I4/mcm Nb5Ge3(101) on C2/c LaNbO4(010) by r2SCAN+rVV10 with HSE06 band edges (remark: this method failed a lab check: a barrier's change between two metals on one substrate) -> electron barrier height 0.817 eV, hole barrier height 4.44 eV